Simulation summary

With r2SCAN+rVV10 with independent particles and HSE06's gap, we obtain for tetragonal Be₂F₆KLi in I4 (gap: HSE06, wavelength: 589, thickness: 500) a variation of the optical absorption onset with polarisation of 0.19 eV, an optical absorption coefficient α at 589 nm of 0.00 per μm, an ε∞ (IPA) of 1.70 and an Abbe number Vd of 131.0.
Calculations on orthorhombic ClScTe in Pmmn with r2SCAN+D4 with independent particles and HSE06's gap yield a variation of the optical absorption onset with polarisation of 0.79 eV.
With r2SCAN with independent particles and G0W0's gap, we obtain for orthorhombic AsAuNa₂ in Cmcm (gap: G0W0, wavelength: 589, thickness: 100) a variation of the optical absorption onset with polarisation of 0.60 eV, an optical absorption coefficient α at 589 nm of 23.26 per μm, a maximum theoretical power conversion efficiency (PCE) of a solar absorber layer 100 nm thick of 24.0 % and an ε∞ (IPA) of 11.42.
Calculations on cubic Ge₂₃Si₄ in Fd3̄m (gap: HSE06, wavelength: 589, thickness: 500) with r2SCAN+rVV10 with independent particles and HSE06's gap yield a variation of the optical absorption onset with polarisation of 0.00 eV, an optical absorption coefficient α at 589 nm of 6.05 per μm, a maximum theoretical power conversion efficiency (PCE) of a solar absorber layer 500 nm thick of 23.6 % and an ε∞ (IPA) of 14.08.
With r2SCAN with independent particles and G0W0's gap, we obtain for SnWO4 in P21/c (gap: G0W0, wavelength: 589, thickness: 500) a variation of the optical absorption onset with polarisation of 0.16 eV, an optical absorption coefficient α at 589 nm of 0.00 per μm, an ε∞ (IPA) of 5.10 and an Abbe number Vd of 17.2.
With r2SCAN with independent particles and G0W0's gap, we obtain for orthorhombic Al₂BaSe₄ in Cccm (gap: G0W0, wavelength: 230, thickness: 500) a variation of the optical absorption onset with polarisation of 0.14 eV, an optical absorption coefficient α at 230 nm of 6.00 per μm, an ε∞ (IPA) of 4.45 and an Abbe number Vd of 25.3.
With r2SCAN with independent particles and G0W0's gap, we obtain for rhombohedral HfO₂Se₂Zr in R3 (gap: G0W0, wavelength: 589, thickness: 500) a variation of the optical absorption onset with polarisation of 0.01 eV, an optical absorption coefficient α at 589 nm of 0.00 per μm, an ε∞ (IPA) of 7.16 and an Abbe number Vd of 16.1.
With r2SCAN with independent particles and HSE06's gap, we obtain for triclinic AsHgS₃ in P1̄ (gap: HSE06, wavelength: 589, thickness: 500) a variation of the optical absorption onset with polarisation of 0.08 eV, an optical absorption coefficient α at 589 nm of 0.00 per μm, a maximum theoretical power conversion efficiency (PCE) of a solar absorber layer 500 nm thick of 6.3 % and an ε∞ (IPA) of 7.86.